Calculated properties

| Compound | Case | Theory | Remark | Energy change from the stoichiometric interface (relative to H2 at 0 K, uncorrected) [eV per H added] |
|---|---|---|---|---|
| Ru/o-ZrO₂/Ru stack in short circuit ((111)-oriented Pca2_1 film, (0001)-oriented metal) | 6 cation planes thick, hcp Ru strained to fit the film, abrupt single-domain model, polarization counted from cubic fluorite, with 1/2 H added for each outermost cation at its top interface, polarized toward the top interface | PBEsol on r2SCAN+rVV10 geometries | not checked against measurements; includes any change in the interface's reconstruction | -0.58 |